First-principles data

When the (010) surface of Ca2ZnO3 [Immm] (14.0 Å film) is calculated with rigid-ion Morse (force field), the surface formation energy is 0.72 J m-2.

We ran PBEsol on a Co-on-Cr substitution in rhombohedral LaCrO3 (1/8 substitution) and found that its total magnetic moment per cell is 3 μ_B and its largest atomic spin magnetic moment is 2.518 μ_B.

When the (001) surface of Cs2MoO2S2 [No. 15] (film 4.4 angstroms in thickness) is calculated with SG4, the ionization potential is 5.12 eV.

When Zn2Sn2As3Sb [No. 5] is calculated with HISS, the calculated width of the largest electronic gap close to E_F is 0.881 eV and the calculated energy gap between occupied and unoccupied states is 0.881 eV.

When the (001) surface of Nb2MoGe6 [No. 21] (film 6.7 angstroms in thickness) is calculated with LDA, the work function is 4.24 eV.

We ran LDA on Zr4Rh4Sb3As [P-43m] (remark: doubtful: it includes the strain energy of another functional's geometry) and found that its heat of formation is -1.03 eV atom⁻¹.

We ran HSE06 on BaPbZr2O6 [No. 8] and found that its calculated width of the largest electronic gap close to E_F is 4.936 eV and its calculated energy gap between occupied and unoccupied states is 4.936 eV.

We ran PBEsol on the (010) surface of InAl2P3 [Cc] (5.9 Å film) and found that its E_vac − E_CBM is 4.88 eV.

We ran HSE06 on a neutral Zn-on-Hg antisite defect in Cd2HgZnS4 [No. 82] (relative to the pure elements, supercell of 32 atoms) (remark: doubtful: it includes the strain energy of another functional's geometry) and found that its defect formation enthalpy ΔH_f is -1.38 eV.

When the (110) surface of LiCdBO3 [No. 2] (film 13.1 angstroms in thickness) is calculated with HSEsol (remark: doubtful: it includes the strain energy of another functional's geometry), the surface formation energy is 0.96 J m-2.

We ran HSE06 on TaNb2Ir [No. 131] and found that its near-Fermi-level density of states (DOS, window half-width ≈ 0.4 eV) is 0.456 states/eV per atom.

We ran r2SCAN+rVV10 on a neutral Co vacancy (site 3 of 4) in TiTaCo4Pt2 [Pmm2] (32-atom cell) (remark: doubtful) and found that its near-Fermi-level density of states (DOS, window half-width ≈ 0.4 eV) is 0.447 states/eV per atom, its spin polarization ratio near the Fermi energy is -61.80 %, its total magnetic moment per cell is 10 μ_B and its largest atomic spin magnetic moment is 1.493 μ_B.